DFT results

With HSEsol, we obtain for TlCu₂Bi intermetallic (space group Pmmn, No. 59) a K_0 of 72 GPa.
Calculations on SrMgZnGa₂ intermetallic (space group I4̄m2, No. 119) with r²SCAN yield a heat of formation of -0.39 eV per atom.
Calculations on W3MoS4O4 (space group Pm) (-1% uniaxial strain along [100]) with BEEF-vdW yield a ΔE vs. the undeformed cell of 1.445 meV atom⁻¹ and a σ_uniaxial (tensile > 0) of -2.833 GPa.
With PET-MAD-S 1.6 (machine-learned potential), we obtain for ordered Sr₂Zn₀.₅Cd₀.₅ (space group Cmmm, No. 65) a cell volume per atom of 39.1 A^3/atom.
With MACE-MPA-0 (machine-learned potential), we obtain for Ba₃Zn₂Sb₄ (barium zinc antimonide) (space group C2/m, No. 12) a cell volume per atom of 34.3 A^3/atom.
Calculations on K₂Li₂TiSe₄ (potassium lithium titanium selenide) (space group C2/m, No. 12) with r²SCAN yield a cell volume per atom of 23.2 A^3/atom.
With SevenNet-l3i5 (machine-learned potential), we obtain for BaSrPdAg intermetallic (space group Amm2, No. 38) (remark: without LO-TO splitting) a highest Γ-point phonon frequency of 121 cm⁻¹.
With HSE06+D3(BJ), we obtain for Zr₃S₂Se₄ (space group P3̄m1, No. 164) (-1% (0001) biaxial strain) a calculated energy band gap of 0.53 eV.
With PET-OMat-S (machine-learned potential), we obtain for KYSe₂ (potassium yttrium selenide) (space group R3m, No. 160) a cell volume per atom of 29.8 A^3/atom.
Calculations on AlBN₂ (space group R3m, No. 160) (under 10 GPa) with r²SCAN yield a calculated direct band gap of 4.427 eV.
With GGA-PBEsol, we obtain for Zn3CdSSe2Te (space group P1) (remark: without LO-TO splitting) a highest Γ-point phonon frequency of 291 cm⁻¹.
Calculations on T′-phase lanthanum copper oxide (-1% (001) biaxial strain) with PET-OMAD-S (machine-learned potential) yield a ΔE vs. the undeformed cell of 2.208 meV atom⁻¹ and an average in-plane stress (σ_xx + σ_yy)/2 (tensile > 0) of -1.702 GPa.
With GGA-PBEsol, we obtain for dizirconium silicide (space group P6₃/mmc, No. 194) a density of electronic states g(E) within roughly 0.2 eV on either side of the Fermi level of 0.395 states/eV per atom, an unscreened plasma energy averaged over polarisation directions of 2.479 eV, an unscreened plasma frequency along c of 3.373 eV and a bulk resistivity × MFP, directional mean of 33.30 10⁻¹⁶ Ω m².
Calculations on LaLuPS (space group R3m) with r²SCAN yield a heat of formation of -2.10 eV per atom.
Calculations on LuSeCl (space group F4̄3m, No. 216) with rSCAN yield a heat of formation of -2.09 eV per atom.
Calculations on ordered Zn₀.₅Cd₀.₅S₀.₅Se₀.₅ (space group Cm, No. 8) with r2SCAN+D3(BJ)-ATM yield a cell volume per atom of 23.7 A^3/atom.
Calculations on Hf2IrCo3 (space group R-3m) with PET-OMat-S (machine-learned potential) yield a K_0 of 188 GPa.
Calculations on ordered Hg₀.₇₅Cd₀.₂₅S (space group P4̄3m, No. 215) with PET-OMAD-S (machine-learned potential) yield a heat of formation of -0.30 eV per atom.
Calculations on SrInAlGe₂ (strontium indium aluminum germanide) (space group P3m1, No. 156) with GGA-PBEsol (remark: doubtful) yield a bulk resistivity at room temperature of 57.2 μΩ-cm.
With GGA-PBEsol, we obtain for In₂Al₅P₇ (indium aluminum phosphide) (space group R3m, No. 160) a cell volume per atom of 21.8 A^3/atom.
With WC, we obtain for NaAgTe (sodium silver telluride) (space group P6₃/mmc, No. 194) (remark: without LO-TO splitting) a highest Γ-point phonon frequency of 173 cm⁻¹.
Calculations on Fe₂CoMn₂Ni intermetallic (space group P4mm, No. 99) (using the Fe₂CoPt₂Ni cell parameters) with MS1 yield a magnetic moment per atom of 2.62 Bohr magnetons per atom.
With GGA-PBEsol, we obtain for NaCaLuH₆ (sodium calcium lutetium hydride) (space group P6̄, No. 174) (under 5 GPa) a cell volume per atom of 9.7 A^3/atom.
With HSE, we obtain for Na₂LaBiTeS₃ (space group Pm, No. 6) (+0.5% [001] uniaxial strain) a calculated energy band gap of 2.46 eV.
Calculations on ordered Sn₀.₂Ge₀.₁Si₀.₇ (space group Imm2, No. 44) with GGA-PBEsol yield a Hill-averaged shear modulus G_H of 46.78 GPa, a Hill-averaged Young's modulus of 116.6 GPa, a ν_VRH of 0.247, a Vickers hardness predicted by an empirical model of 7.064 GPa, a speed of sound (longitudinal, polycrystalline) of 6.141 km s⁻¹ and a polycrystalline shear wave velocity of 3.562 km s⁻¹.
With HSE, we obtain for calcium carbodiimide (space group P6₃/mmc, No. 194) a calculated energy band gap of 4.81 eV.
Calculations on La₂RuGe (lanthanum ruthenium germanide) (space group Amm2, No. 38) with r²SCAN yield a heat of formation of -0.63 eV per atom.
With rVV10, we obtain for yttrium oxide bromide (space group R3̄m, No. 166) a calculated energy band gap of 3.47 eV.
Calculations on LiTiPtTl intermetallic (space group F4̄3m, No. 216) with LDA yield a heat of formation of -0.52 eV per atom.
Calculations on Ge₃Pb₁₁ (space group R3m, No. 160) with GGA-PBEsol yield a density of electronic states g(E) within roughly 0.4 eV on either side of the Fermi level of 0.302 states/eV per atom.
With v2-sregTM, we obtain for TaNbWSi₆ (tantalum niobium tungsten silicide) (space group Fmm2, No. 42) a density of electronic states g(E) within roughly 0.2 eV on either side of the Fermi level of 0.257 states/eV per atom.
Calculations on HfMn2S6 (space group P-3m1) with rVV10 yield a K_0 of 39 GPa.